Calculated properties

Ti3SO5 (P31m) by rVV10 (remark: doubtful: the cell and its end members may not have kept one structure) -> energy of mixing from TiS2 and TiO2 in the P-3m1 structure 12.78 meV/atom